| crystal | case | functional | remark | ΔH(298 K) of reaction [eV] |
|---|---|---|---|---|
| Ru(CH<sub>2</sub>CHCHCH<sub>2</sub>)(CO)<sub>3</sub>(g) + 4 O<sub>2</sub>(g) → Ru(s) + 4 CO<sub>2</sub>(g) + 3 CO(g) + 3 H<sub>2</sub>(g) | - | CCSD(T) with measured sublimation enthalpies | - | -15.76 |
| reaction MoO2F2(g) + 2 H2(g) + 2/3 NH3(g) → Mo(s) + 1/3 N2(g) + 2 H2O(g) + 2 HF(g) | - | ωB97M-V with measured sublimation enthalpies | this method missed its lab check | -0.79 |
| reaction Ir(C2H4)2Cp(g) + 1/4 CH3OH(g) → Ir(s) + CpH(g) + 2 C2H4(g) + 1/4 CO(g) | - | ωB97M(2) with measured sublimation enthalpies | the same calculation in ωB97M-V missed its lab check | 1.14 |
| reaction Rh(hfac)(CO)2(g) + 2 CH3CH2OH(g) → Rh(s) + 2 CH2CO(g) + 3/2 C2H2(g) + 4 CO(g) + 6 HF(g) | hfac: hexafluoroacetylacetonate | CCSD(T) with measured sublimation enthalpies | - | 5.21 |